Calculated properties

Q: What does HSE06 hybrid DFT give for a neutral N monovacancy (next to 2 Ge and 2 Si) in orthorhombic SnGe2Si3N8 (Imm2) (supercell of 28 atoms) (remark: doubtful)?
A: The calculated maximum gap around the Fermi energy is 0.737 eV, the net spin magnetic moment per cell is 0.000 μB and the maximum site-projected spin moment is 0.000 μB.

Task: estimate the r2SCAN meta-GGA result for the neutral Mn self-interstitial in trigonal MnRaTeO6 (P312) (supercell of 27 atoms).
Answer: calculated maximum gap around the Fermi energy 0.490 eV and calculated energy gap between occupied and unoccupied states 0.000 eV

Q: What does rigid-ion Morse (force field) give for monoclinic Mg4CaSrO6 (C2)?
A: The frequency of the highest optical mode at Γ in the computed cell is 640.2 cm^-1 and the mixing enthalpy with respect to C2/m SrCa5O6 and C2/m SrMg5O6 is 31.75 meV per atom.

Q: What does BEEF-vdW give for a (11-20)-oriented surface of rhombohedral PtBa2Si (R3m) (8.6 Å thick)?
A: The calculated electronic band gap is 0.00 eV.

Task: estimate the BEEF-vdW result for a (10-10)-oriented surface of heterogenite-3R (HCoO2) (8.2 Å thick).
Answer: vacuum work function 6.00 eV

Q: What does EAM (force field) give for a (11-20)-oriented surface of hexagonal Cu3Co (P-6m2) (3.7 Å thick)?
A: The surface energy per unit area is 1.89 J m-2.

Q: What does r²SCAN+D3(BJ) give for monoclinic GeS2 (P2_1/c)?
A: The bulk modulus is 17 GPa.
In experiments on GeS2 (amorphous), the bulk modulus is 13.5 GPa.

Q: What does HSE06+D3 give for neutral Zr on the Hf site in monoclinic ZrHfS2Se2 (P2_1/m) (supercell of 24 atoms)?
A: The average outward displacement of the defect's nearest neighbors is 0.018 angstrom and the maximum atomic displacement in the host lattice is 0.024 angstrom.

Task: estimate the HSE06 hybrid DFT result for Se substituting for O (site 1 of 9) in breyite (CaSiO3) (P-1) (1 in 36).
Answer: calculated maximum gap around the Fermi energy 5.109 eV and calculated energy gap between occupied and unoccupied states 5.109 eV

Q: What does r2SCAN meta-GGA give for Ti on the vanadium site in tetragonal Ni9VMg2 (P4/mmm) (substitution level 1/4)?
A: The net spin magnetic moment per cell is 9.825 μB and the maximum site-projected spin moment is 0.562 μB.

Q: What does HSE06+D3 give for monoclinic GaAl5In2TeSe3S4 (Cm)?
A: The calculated density is 3.786 g/cm³, the mean nearest-neighbour distance is 2.439 angstrom, the unit cell dimension a is 34.13 angstrom, the unit cell dimension b is 3.748 angstrom, the lattice constant c is 6.474 angstrom and the cell angle beta (conventional cell) is 100.9 °.

Task: estimate the DFT-LDA result for TiIr2RhAl4 (R-3m) (remark: not the ground state).
Answer: magnetic moment per atom 0.07 Bohr magnetons per atom

Q: What does MS-PBEl give for tetragonal Ag5Y2Mg (I4/mmm)?
A: The DOS near EF (about ±0.4 eV) is 0.496 states/eV per atom.

Q: What does SevenNet-0 (machine-learned potential) give for tetragonal Cu2ICl (P-4m2) (remark: doubtful: the cell and its end members may not have kept one structure)?
A: The mixing enthalpy with respect to F-43m CuI and F-43m CuCl is 15.57 meV per atom.

Task: estimate the MACE-MPA-0 (machine-learned potential) result for rhombohedral SnZrPb2O6 (R3).
Answer: bulk modulus 103 GPa

Task: estimate the r2SCAN meta-GGA result for a neutral Si monovacancy in tetragonal Ni2CeSi2 (I4/mmm) (supercell of 25 atoms).
Answer: average outward displacement of the defect's nearest neighbors 0.234 angstrom and maximum atomic displacement in the host lattice 0.285 angstrom